Calculated properties

compound  space group  case  functional  remark  substitution energy [eV]
Al7 Ba2 Ge1  P-4m2, no. 115  lead atom occupying an aluminum lattice site (Pb(Al)) (site 3 of 5), 1/28 substitution  PET-MAD-S 1.6 (machine-learned potential)  -  0.14
Al3 Ca2 Rh1  R-3m, no. 166  strontium atom occupying a calcium lattice site (Sr(Ca)), 1/8 substitution  HSE06  doubtful: it includes the strain energy of another functional's geometry  0.56